Simulation summary

Formula & System & Method & Remark & Result \\
\hline
Ir(CH$_2$CHCH$_2$)(CO)$_2$ dissociation into Ir(CO)$_2$ and CH$_2$CHCH$_2$ on the Si-terminated (011) surface of IrSi (lattice axes b < a < c) & - & optB88-vdW//rev-vdW-DF2 & the same calculation in rev-vdW-DF2 missed its lab check & activation energy from the adsorbed reactant 0.01 eV \\
solid In2(C6H14NO)2(Me)4 (C6H14NO has SMILES CNCC(C)(C)C[O-]) & molecular crystal, space group P21/c, 2 formula units per primitive cell, hypothetical packing copied from the Al analogue & rev-vdW-DF2 & - & crystal density 1.554 g/cm³; unit cell dimension along the unique axis 12.349 Å \\
Si(111) with a full top-site H termination (one H per top Si atom) after adsorbing 5.2 HCl per nm² & removal of one surface atom as SiCl2(g), 1.15 nm² surface cell & HSE06//r²SCAN+rVV10 & not checked against measurements; a rebuilt layer, which a real surface needn't reach; an upper bound & removal energy of the most easily removed site found, with surface species providing any ligands 1.48 eV \\
the 180° domain wall on (11-20) in wurtzite GaN & the armchair inversion boundary, at -3% biaxial strain across the polar axis & DFT-PBEsol & not checked against measurements & domain wall energy per unit area 444.7 mJ/m²; domain-wall motion barrier per unit wall area 391.4 mJ/m²; polarization change across the domain wall 293.4 μC/cm2 \\
HI adsorbed on Si-terminated TaSi2(10-12) precovered with 6.5 I per nm² & 1.53 nm² cell & rev-vdW-DF2 & the surface itself rearranges; an adsorbed state may be short-lived; the search may have missed a lower arrangement of the layer & net atoms-in-molecules (AIM) charge of the adsorbate -0.01 e; adsorbate-induced work function change -0.08 eV; highest adsorbate normal-mode frequency (harmonic approximation) 2174 1/cm \\
adsorbed BHF on Mo(110) & - & optB88-vdW//rev-vdW-DF2 & the same calculation in rev-vdW-DF2 missed its lab check & ΔE$_f$ (vs. BH$_3$(g), HF(g), H$_2$(g)) -2.99 eV \\
an isolated pair of neutral Ni and Ge atoms & lowest electronic state found, head-on collision, by centre-of-mass energy & scalar-relativistic Hartree-Fock & not checked against measurements & r$_{min}$ at 1000 eV 0.554 Å; r$_{min}$ at 3000 eV 0.3892 Å \\
amorphous SiO$_2$ with 4.1 OH/nm² & reaction O-H* + Ru(EtCp)2 → O-Ru(EtCp)* + EtCpH (Ru(EtCp)2 = bis(ethylcyclopentadienyl)ruthenium) at a full inhibitor layer of (diethylamino)trimethylsilane (bound by SiMe3(NEt2) + H* → SiC3H9* + C4H11N; 2.8 per nm²), 1.45 nm² supercell, gas pressure 10 Pa & transition-state theory on rev-vdW-DF2//r²SCAN+rVV10 & not checked against measurements; from a constrained structure, not a true saddle; one patch of a glass that a learned potential made; the final products' energy is unknown; the slab has a lower form; with estimated vibrations & log10(r$_{net}$ / s⁻¹) per site at 150 °C, competing reactions neglected -63.9; log10(r$_{net}$ / s⁻¹) per site at 250 °C, competing reactions neglected -52.3; log10(r$_{net}$ / s⁻¹) per site at 350 °C, competing reactions neglected -44.4 \\